Calculated properties

When Ti6InSb2 [P-62m] is calculated with DFT-r2SCAN (remark: doubtful), the e-ph resistivity at 300 K (I ∥ ab) is 135.9 μΩ·cm, the phonon-induced electrical resistivity in the c direction at 300 K is 31.95 μΩ·cm, the λ_e-ph is 0.208 and the electronic mean free path at T = 300 K is 5.336 nm. When Co2AlSi2 [P-3m1] is calculated with DFT-r2SCAN, the e-ph resistivity at 300 K (I ∥ ab) is 7.452 μΩ·cm, the phonon-induced electrical resistivity in the c direction at 300 K is 10.96 μΩ·cm, the λ_e-ph is 0.164 and the electronic mean free path at T = 300 K is 18.35 nm. We ran DFT-PBEsol on Pd2Au [I4/mmm] and found that its e-ph resistivity at 300 K (I ∥ ab) is 7.067 μΩ·cm, its phonon-induced electrical resistivity in the c direction at 300 K is 7.673 μΩ·cm, its λ_e-ph is 0.216 and its electronic mean free path at T = 300 K is 14.45 nm. We ran DFT-r2SCAN on NbZrCN [R3m] and found that its e-ph resistivity at 300 K (I ∥ ab) is 28.34 μΩ·cm, its phonon-induced electrical resistivity in the c direction at 300 K is 45.34 μΩ·cm, its λ_e-ph is 0.940 and its electronic mean free path at T = 300 K is 3.081 nm. We ran DFT-r2SCAN on BaRuAs [P4/nmm] and found that its e-ph resistivity at 300 K (I ∥ ab) is 51.12 μΩ·cm, its phonon-induced electrical resistivity in the c direction at 300 K is 72.08 μΩ·cm, its λ_e-ph is 0.243 and its electronic mean free path at T = 300 K is 6.760 nm. When HfTaB4 [P6/mmm] is calculated with DFT-PBEsol, the e-ph resistivity at 300 K (I ∥ ab) is 5.482 μΩ·cm, the phonon-induced electrical resistivity in the c direction at 300 K is 6.592 μΩ·cm, the λ_e-ph is 0.358 and the electronic mean free path at T = 300 K is 16.20 nm. We ran DFT-r2SCAN on SrLaAg2Sb2 [P-3m1] and found that its e-ph resistivity at 300 K (I ∥ ab) is 64.80 μΩ·cm, its phonon-induced electrical resistivity in the c direction at 300 K is 300.2 μΩ·cm, its λ_e-ph is 0.460 and its electronic mean free path at T = 300 K is 3.814 nm. When Lu3N2 [P-3m1] (with the lattice vectors of Sc3N2) is calculated with DFT-PBEsol, the e-ph resistivity at 300 K (I ∥ ab) is 9.442 μΩ·cm, the phonon-induced electrical resistivity in the c direction at 300 K is 41.21 μΩ·cm, the λ_e-ph is 0.182 and the electronic mean free path at T = 300 K is 15.41 nm. We ran DFT-PBEsol on LaNi2Ga [R-3m] (with the lattice vectors of LaNi2Si) and found that its e-ph resistivity at 300 K (I ∥ ab) is 21.86 μΩ·cm, its phonon-induced electrical resistivity in the c direction at 300 K is 47.20 μΩ·cm, its λ_e-ph is 0.659 and its electronic mean free path at T = 300 K is 4.280 nm. We ran DFT-r2SCAN on RuRh2Pt [I-4m2] and found that its e-ph resistivity at 300 K (I ∥ ab) is 8.392 μΩ·cm, its phonon-induced electrical resistivity in the c direction at 300 K is 10.36 μΩ·cm, its λ_e-ph is 0.489 and its electronic mean free path at T = 300 K is 5.652 nm. When Ga3NPAs [P3m1] (P = 15 GPa) is calculated with DFT-PBEsol (remark: doubtful), the e-ph resistivity at 300 K (I ∥ ab) is 58.33 μΩ·cm, the phonon-induced electrical resistivity in the c direction at 300 K is 112.5 μΩ·cm, the λ_e-ph is 0.215 and the electronic mean free path at T = 300 K is 13.41 nm. We ran DFT-r2SCAN on TaAg2In [P4mm] and found that its e-ph resistivity at 300 K (I ∥ ab) is 14.56 μΩ·cm, its phonon-induced electrical resistivity in the c direction at 300 K is 22.42 μΩ·cm, its λ_e-ph is 0.285 and its electronic mean free path at T = 300 K is 9.709 nm.